| compound | symmetry | method | remark | energy of mixing from YS2 and YSe2 in the C2/m structure [meV/atom] |
|---|---|---|---|---|
| YSeS | P1 | optB86b-vdW | doubtful: it includes the strain energy of another functional's geometry | 23.91 |